ZrNbSe₂Te₂ (No. 10), neutral selenium vacancy, 24-site supercell, all Δμ = 0 relative to the elemental phases
functional: SevenNet-0 (machine-learned potential)
remark: doubtful: it includes the strain energy of another functional's geometry
formation energy: 1.98 eV